DFT results

At the r²SCAN+D3(BJ)-ATM+SOC level, the (1 1 0) TaPtCuZn surface [F-43m] (film thickness 17.4 Å) shows a work function φ of 4.72 eV.

According to HSE, a neutral Nb antisite on the Ni site in Nb2PtNi [I4/mmm] (36-site supercell) has an electronic DOS in a window of about ±0.4 eV centered on the Fermi energy of 0.580 states/eV per atom.

According to vdW-DF, Ba replacing Sr (3-fold site) in Sr2Ag [C2/m] (1 out of 24) (remark: doubtful: it includes the strain energy of another functional's geometry) has an energy of substitution of 0.19 eV.

According to HSE, Ta4VMn5 [P4/mmm] (remark: doubtful: it includes the strain energy of another functional's geometry) has an enthalpy of formation of 0.40 eV per atom.

According to HSE, a neutral Cr vacancy in CrFe2GaC [P4/mmm] (30-atom cell, from the pure elements) (remark: doubtful: it includes the strain energy of another functional's geometry) has a ΔEf of 0.94 eV.

According to r²SCAN, the (001) surface of CuGaOS [P21/c] (14.7 Å film) has a surface energy of 0.70 J m⁻².

At the HSE12s level, the (11-20) ordered Mg0.4Cd0.6S0.8Se0.2 surface [R3m] (film thickness 4.1 Å) shows an ionization potential (IP) of 6.69 eV.

According to GGA-PBEsol, a neutral Ga vacancy (3-fold site) in Ba6Ga5N [R-3c] (24-site supercell) has an electronic DOS in a window of about ±0.4 eV centered on the Fermi energy of 0.558 states/eV per atom.

According to r²SCAN+SOC, the (1 1 0) MgY2Ag surface [P4/mmm] (film thickness 7.8 Å) (remark: doubtful: it includes the strain energy of another functional's geometry) has a surface energy of 1.08 J m⁻².

At the GGA-PBEsol level, Ge replacing N in Al3NP2 [Imm2] (1 out of 9) (remark: doubtful: the moment doesn't fit the electron count, so bands are partly filled on this k-mesh) shows a computed gap between the highest occupied and lowest unoccupied levels of 0.000 eV.

At the r²SCAN+rVV10 level, an atomically thin sheet of ordered In0.75Ga0.25Se [Cm] (1L) (remark: doubtful: it includes the strain energy of another functional's geometry) shows an enthalpy of formation of -0.59 eV per atom.

According to r²SCAN+D3(BJ), Ba4GaGe7 [P-6m2] (remark: doubtful: it includes the strain energy of another functional's geometry) has a ΔH_mix relative to BaGa2 (P6/mmm) and BaGe2 (P6/mmm) of -15.65 meV/atom.

According to PBEsol+DMFT, a neutral N vacancy (site 2 of 3) in Ti3CrCN3 [R3m] (32-site supercell) has a largest long-lived d-shell local moment in the paramagnetic state of 2.234 μ_B and an instantaneous d-shell moment (maximum over sites) of 2.636 μ_B.

At the HSE12 level, In5GaP2Sb4 [Pmm2] shows a computed largest gap near EF of 0.566 eV and a computed gap between the highest occupied and lowest unoccupied levels of 0.566 eV.

At the r²SCAN level, YCr2O6 [P-31m] shows an electronic DOS in a window of about ±0.2 eV centered on the Fermi energy of 0.360 states/eV per atom, a spin polarization near the Fermi level of 100 % and a maximum atom-resolved spin moment of 1.580 μ_B.

At the MACE-MPA-0+D3(BJ) (machine-learned potential) level, ordered Mg0.5Hg1.5OS [C2] shows a mean atomic volume of 20.0 Å3/atom.

According to MACE-MPA-0 (machine-learned potential), the (100) surface of Cr5Co [Cmmm] (5.9 Å film) has a surface energy of 2.67 J m⁻².

According to r²SCAN+D3(BJ)-ATM, the (1 0 1) Ti5Se4 surface [I4/m] (film thickness 6.5 Å) has a surface energy of 1.62 J m⁻².

At the r²SCAN level, UCuO4 [P2_1/c] shows an enthalpy of formation of -2.42 eV per atom.

At the r²SCAN level, Mg2AuGa2 [C2/m] shows an a-axis length of 9.875 Å, a length of lattice vector b of 3.609 Å and a lattice parameter c of 11.16 Å.

According to HSE12s, the (0 0 1) Ti3MoRh surface [Cmcm] (film thickness 8.8 Å) has a computed E_gap of 0.00 eV.

At the LDA level, the (0 1 0) AgCuNiSn surface [Ama2] (film thickness 8.9 Å) (remark: doubtful) shows an electronic DOS in a window of about ±0.2 eV centered on the Fermi energy of 0.521 states/eV per atom.

According to r²SCAN, Re replacing Sn in Sn6SiO8 [I-4m2] (1 out of 12) has a net magnetic moment of the simulation cell (spin only) of 0.999 μ_B and a maximum atom-resolved spin moment of 0.927 μ_B.

According to HISS, a neutral La interstitial in La8P3NTe4 [R-3m] (32-site supercell) has an electronic DOS in a window of about ±0.4 eV centered on the Fermi energy of 0.301 states/eV per atom.